Calculated properties

We ran r²SCAN on WSiO4 (space group I41md) and found that its ρ is 8.078 g cm⁻³, its mean nearest-neighbor separation is 1.789 Å, its a-axis lattice constant is 6.120 Å, its cell length c is 6.057 Å, its average distance from Si to its 6 nearest neighbors is 1.805 Å and its average distance from W to its 6 nearest neighbors is 2.025 Å.

We ran HSE on Ba3Sr2Nb4O15 (space group P3m1) and found that its ρ is 5.976 g cm⁻³, its mean nearest-neighbor separation is 2.069 Å, its a-axis lattice constant is 5.736 Å, its cell length c is 11.69 Å, its average distance from Ba to its 12 nearest neighbors is 2.880 Å and its average distance from Sr to its 12 nearest neighbors is 2.893 Å.

When Pb₃SSeTe₂Zn (space group Pm) is calculated with GGA-PBEsol, the ρ is 7.408 g cm⁻³, the mean nearest-neighbor separation is 2.691 Å, the a-axis lattice constant is 7.388 Å, the unit-cell parameter b is 4.354 Å, the cell length c is 7.563 Å and the interaxial angle β in the conventional cell is 104.0 deg.

We ran r²SCAN on CoNi₃Ta₄Ti₈ (space group I4/mmm) and found that its ρ is 9.027 g cm⁻³, its mean nearest-neighbor separation is 2.661 Å, its a-axis lattice constant is 5.961 Å, its cell length c is 13.89 Å, its average distance from Ni to its 8 nearest neighbors is 2.600 Å and its average distance from Co to its 8 nearest neighbors is 2.589 Å.

When As₂Ba₃S₈ (space group P3̄m1) is calculated with r²SCAN, the ρ is 3.865 g cm⁻³, the mean nearest-neighbor separation is 2.380 Å, the a-axis lattice constant is 6.781 Å, the cell length c is 8.828 Å and the average distance from As to its 4 nearest neighbors is 2.154 Å.

We ran r²SCAN on Ba₄GeSn₁₁ (space group Imm2) and found that its ρ is 6.420 g cm⁻³, its mean nearest-neighbor separation is 3.099 Å, its a-axis lattice constant is 8.562 Å, its unit-cell parameter b is 13.50 Å, its cell length c is 8.630 Å and its average distance from Ge to its 5 nearest neighbors is 3.007 Å.

We ran r²SCAN on GaInMoNi₁₂V (space group I4mm) and found that its ρ is 9.315 g cm⁻³, its mean nearest-neighbor separation is 2.488 Å, its a-axis lattice constant is 5.085 Å, its cell length c is 14.29 Å, its average distance from In to its 12 nearest neighbors is 2.590 Å and its average distance from Ga to its 12 nearest neighbors is 2.554 Å.

We ran r²SCAN on AlGa₃Ni₄Y₈ (space group I4/mmm) and found that its ρ is 5.822 g cm⁻³, its mean nearest-neighbor separation is 2.942 Å, its a-axis lattice constant is 6.906 Å, its cell length c is 14.14 Å, its average distance from Ga to its 14 nearest neighbors is 3.263 Å and its average distance from Al to its 14 nearest neighbors is 3.248 Å.

We ran r²SCAN on CoGeTi (space group Pnma) and found that its ρ is 7.312 g cm⁻³, its mean nearest-neighbor separation is 2.437 Å, its a-axis lattice constant is 6.204 Å, its unit-cell parameter b is 3.779 Å, its cell length c is 6.953 Å and its average distance from Ti to its 16 nearest neighbors is 2.916 Å.

When AsF₄P₃Sr₄ (space group Cm) is calculated with r²SCAN, the ρ is 4.196 g cm⁻³, the mean nearest-neighbor separation is 2.408 Å, the a-axis lattice constant is 8.425 Å, the unit-cell parameter b is 8.027 Å, the cell length c is 7.268 Å and the interaxial angle β in the conventional cell is 106.8 deg.

When Hg₃La₂Mg₃Pd₆Sr (space group F222) is calculated with r²SCAN, the ρ is 8.521 g cm⁻³, the mean nearest-neighbor separation is 2.810 Å, the a-axis lattice constant is 5.844 Å, the unit-cell parameter b is 12.76 Å, the cell length c is 17.54 Å and the average distance from Sr to its 8 nearest neighbors is 3.242 Å.

When AlGaTe₅ (space group P1) is calculated with HSE06+D3, the ρ is 5.291 g cm⁻³, the mean nearest-neighbor separation is 2.655 Å, the average distance from Al to its 4 nearest neighbors is 2.643 Å and the average distance from Ga to its 4 nearest neighbors is 2.653 Å.

We ran r²SCAN on CaN₈Sr₃Zr₄ (space group C2/m) and found that its ρ is 5.668 g cm⁻³, its mean nearest-neighbor separation is 2.336 Å, its a-axis lattice constant is 9.688 Å, its unit-cell parameter b is 9.690 Å, its cell length c is 6.795 Å and its interaxial angle β in the conventional cell is 134.2 deg.

When Ag₂Cu₃Pt₃ (space group R3̄m) is calculated with r²SCAN, the ρ is 14.16 g cm⁻³, the mean nearest-neighbor separation is 2.718 Å, the a-axis lattice constant is 5.522 Å, the cell length c is 13.21 Å, the average distance from Pt to its 12 nearest neighbors is 2.740 Å and the average distance from Ag to its 12 nearest neighbors is 2.740 Å.

When NbSn₄Ta (space group I422) is calculated with r²SCAN, the ρ is 9.261 g cm⁻³, the mean nearest-neighbor separation is 2.899 Å, the average distance from Ta to its 10 nearest neighbors is 2.923 Å and the average distance from Nb to its 10 nearest neighbors is 2.923 Å.

When CGe₃ (space group Imm2) is calculated with r²SCAN, the ρ is 5.606 g cm⁻³, the mean nearest-neighbor separation is 2.024 Å, the a-axis lattice constant is 3.580 Å, the unit-cell parameter b is 12.04 Å, the cell length c is 6.316 Å and the average distance from Ge to its 4 nearest neighbors is 2.294 Å.

When Ge₅O₁₆Pb₇ (space group Pm) is calculated with r²SCAN, the ρ is 7.204 g cm⁻³, the mean nearest-neighbor separation is 2.033 Å, the a-axis lattice constant is 8.505 Å, the unit-cell parameter b is 6.453 Å, the cell length c is 8.692 Å and the interaxial angle β in the conventional cell is 90.15 deg.

When Co₁₀Fe₃Mn (space group Pm) is calculated with GGA-PBEsol (remark: doubtful), the ρ is 9.307 g cm⁻³, the mean nearest-neighbor separation is 2.428 Å, the a-axis lattice constant is 4.241 Å, the unit-cell parameter b is 2.443 Å, the cell length c is 14.05 Å and the interaxial angle β in the conventional cell is 95.78 deg.

When SeSr₆Te₅ (space group C2/m) is calculated with HSE, the ρ is 4.724 g cm⁻³, the mean nearest-neighbor separation is 3.260 Å, the a-axis lattice constant is 8.120 Å, the unit-cell parameter b is 14.06 Å, the cell length c is 8.116 Å and the interaxial angle β in the conventional cell is 109.5 deg.

When In6TaVO8 (space group Pmm2) is calculated with r²SCAN, the ρ is 5.655 g cm⁻³, the mean nearest-neighbor separation is 2.008 Å, the a-axis lattice constant is 5.937 Å, the unit-cell parameter b is 7.810 Å, the cell length c is 6.642 Å and the average distance from V to its 4 nearest neighbors is 1.734 Å.

We ran HSE06+D3 on S₃SbSc (space group P2₁/m) and found that its ρ is 3.719 g cm⁻³, its mean nearest-neighbor separation is 2.533 Å, its a-axis lattice constant is 6.797 Å, its unit-cell parameter b is 3.735 Å, its cell length c is 9.248 Å and its interaxial angle β in the conventional cell is 90.38 deg.

We ran r²SCAN on Cu₃S₂SbTe₂ (space group P1) and found that its ρ is 5.617 g cm⁻³, its mean nearest-neighbor separation is 2.378 Å, its average distance from S to its 4 nearest neighbors is 2.338 Å and its average distance from Te to its 4 nearest neighbors is 2.640 Å.

We ran r2SCAN+D3(BJ) on PdPt₅S₈Te₄ (space group P1) and found that its ρ is 8.029 g cm⁻³, its mean nearest-neighbor separation is 2.447 Å, its a-axis lattice constant is 6.383 Å, its unit-cell parameter b is 6.385 Å, its cell length c is 11.04 Å and its average distance from S to its 3 nearest neighbors is 2.429 Å.

When Cd₂Pb₈S₅SeTe₄ (space group Cm) is calculated with HSE, the ρ is 7.576 g cm⁻³, the mean nearest-neighbor separation is 2.920 Å, the a-axis lattice constant is 35.62 Å, the unit-cell parameter b is 4.257 Å, the cell length c is 7.618 Å and the interaxial angle β in the conventional cell is 92.94 deg.

We ran HSE on As₂Rh₂SeTe (space group P2₁) and found that its ρ is 8.418 g cm⁻³, its mean nearest-neighbor separation is 2.475 Å, its a-axis lattice constant is 6.051 Å, its unit-cell parameter b is 6.054 Å, its cell length c is 6.055 Å and its interaxial angle β in the conventional cell is 90.80 deg.

We ran r²SCAN on LaO₈Pt₂Sc (space group P1̄) and found that its ρ is 7.068 g cm⁻³, its mean nearest-neighbor separation is 1.829 Å, its a-axis lattice constant is 4.642 Å, its unit-cell parameter b is 5.820 Å, its cell length c is 6.663 Å and its average distance from La to its 8 nearest neighbors is 2.630 Å.

When Co₂NiTi₆W₃ (space group Cmmm) is calculated with r²SCAN (remark: doubtful: the cells may be in different spin or electronic states, so their differences needn't come from the stated change), the ρ is 9.676 g cm⁻³.

When BrCs₂I₅K₄ (space group Amm2) is calculated with r²SCAN, the ρ is 3.212 g cm⁻³, the mean nearest-neighbor separation is 3.500 Å, the a-axis lattice constant is 7.360 Å, the unit-cell parameter b is 7.359 Å, the cell length c is 21.70 Å and the average distance from Br to its 6 nearest neighbors is 3.601 Å.

When Be4Hg2Zn2Te5Se3 (space group Cm) is calculated with r²SCAN, the ρ is 6.002 g cm⁻³, the mean nearest-neighbor separation is 2.441 Å, the a-axis lattice constant is 28.39 Å, the unit-cell parameter b is 4.102 Å, the cell length c is 7.076 Å and the interaxial angle β in the conventional cell is 104.3 deg.

When Al₇As₆B₂InN₄ (space group Pm) is calculated with GGA-PBEsol, the ρ is 4.419 g cm⁻³, the mean nearest-neighbor separation is 2.043 Å, the a-axis lattice constant is 5.724 Å, the unit-cell parameter b is 3.259 Å, the cell length c is 16.75 Å and the interaxial angle β in the conventional cell is 92.12 deg.

We ran r²SCAN on Ge₄Hf₃Sb₄Sc (space group I4mm) and found that its ρ is 9.028 g cm⁻³, its mean nearest-neighbor separation is 2.830 Å, its a-axis lattice constant is 5.374 Å, its cell length c is 17.30 Å, its average distance from Hf to its 9 nearest neighbors is 2.930 Å and its average distance from Sc to its 9 nearest neighbors is 2.947 Å.

We ran GGA-PBEsol on Pd₄Pt₅ (space group I4/mmm) and found that its ρ is 17.49 g cm⁻³, its mean nearest-neighbor separation is 2.747 Å, its a-axis lattice constant is 8.262 Å, its cell length c is 3.897 Å and its average distance from Pt to its 12 nearest neighbors is 2.756 Å.